First-principles data

With r2SCAN+rVV10, we obtain for triclinic Cl24 Cu1 Ga6 Sb7 Te8 (No. 2) an electron effective mass m* of 3.80 m_0. With r2SCAN meta-GGA, we obtain for tetragonal Ba2 Be1 N2 (No. 139) an electron effective mass m* of 0.90 m_0. With r2SCAN+rVV10, we obtain for monoclinic C9H4Br3N (No. 14) an electron effective mass m* of 9.00 m_0. Calculations on MgZn2CrN4 (Pmn21) with r2SCAN meta-GGA yield an electron effective mass m* of 2.00 m_0. Calculations on triclinic Al1 As2 O7 Rb1 (No. 2) with r2SCAN meta-GGA yield an electron effective mass m* of 0.51 m_0. Calculations on Mn3Cr4CmO12 (Im-3) with r2SCAN+U yield an electron effective mass m* of 4.60 m_0. Calculations on orthorhombic Ba1 Mn1 S4 Sr2 (No. 63) with r2SCAN+rVV10 yield an electron effective mass m* of 0.72 m_0. Calculations on Ba3UVS6 (R-3c) with r2SCAN+rVV10 yield an electron effective mass m* of 2.60 m_0. With r2SCAN meta-GGA, we obtain for monoclinic Cd2 Cs1 Pb2 Rb3 (No. 6) an electron effective mass m* of 0.47 m_0. Calculations on orthorhombic Fe2 K3 Se4 (No. 62) with r2SCAN+rVV10 yield an electron effective mass m* of 7.70 m_0. With r2SCAN meta-GGA, we obtain for hexagonal K3 Lu1 O7 Si2 (No. 194) an electron effective mass m* of 0.61 m_0. With r2SCAN+U+rVV10, we obtain for Cs3VCl7 (P4/mbm) an electron effective mass m* of 5.00 m_0. Calculations on monoclinic Ag1 B1 Se2 (No. 4) with r2SCAN meta-GGA yield an electron effective mass m* of 0.74 m_0. Calculations on triclinic In1 P2 Rb3 (No. 2) with r2SCAN+rVV10 yield an electron effective mass m* of 0.24 m_0. With r2SCAN+rVV10, we obtain for triclinic C18H16O4 (No. 2) an electron effective mass m* of 5.90 m_0. Calculations on triclinic Cu1 Mg2 O6 W1 (No. 1) with r2SCAN meta-GGA yield an electron effective mass m* of 18.00 m_0. With r2SCAN+rVV10, we obtain for trigonal Ba3 Bi2 (No. 164) an electron effective mass m* of 0.40 m_0. With r2SCAN+rVV10, we obtain for orthorhombic H3 N1 O4 (No. 33) an electron effective mass m* of 6.10 m_0. Calculations on monoclinic B1 F3 O1 Pb1 (No. 14) with r2SCAN+rVV10 yield an electron effective mass m* of 0.94 m_0. Calculations on triclinic C13H16FN5O2S2 (No. 2) with r2SCAN+rVV10 yield an electron effective mass m* of 17.00 m_0. With r2SCAN+U+rVV10, we obtain for triclinic CoRe2O8·4H2O (No. 2) an electron effective mass m* of 5.90 m_0. Calculations on PbAlIO6 (P312) with r2SCAN meta-GGA yield an electron effective mass m* of 0.63 m_0. With r2SCAN meta-GGA, we obtain for monoclinic F8 Sb1 Y1 (No. 11) an electron effective mass m* of 0.95 m_0. Calculations on NaTmGe2O6 (C2/c) with r2SCAN meta-GGA yield an electron effective mass m* of 0.43 m_0. With r2SCAN+rVV10, we obtain for orthorhombic Ca1 Mn1 Sr1 Te3 (No. 63) an electron effective mass m* of 0.58 m_0. With r2SCAN meta-GGA, we obtain for γ-MnS an electron effective mass m* of 2.00 m_0. With r2SCAN+rVV10, we obtain for monoclinic H3 I1 N1 Na1 (No. 11) an electron effective mass m* of 0.35 m_0. Calculations on Tl2AuF8 (C2/m) with r2SCAN meta-GGA yield an electron effective mass m* of 0.44 m_0. With r2SCAN+U, we obtain for monoclinic Cs4 Fe1 O4 (No. 14) an electron effective mass m* of 30.00 m_0. With r2SCAN+rVV10, we obtain for trigonal Br6 Li2 Pa1 (No. 163) an electron effective mass m* of 21.00 m_0. With r2SCAN+rVV10, we obtain for monoclinic Ag1 Ho1 Ra1 S3 (No. 12) an electron effective mass m* of 0.46 m_0. With r2SCAN+U+rVV10, we obtain for Mn2TiO6 (C2/m) an electron effective mass m* of 2.70 m_0.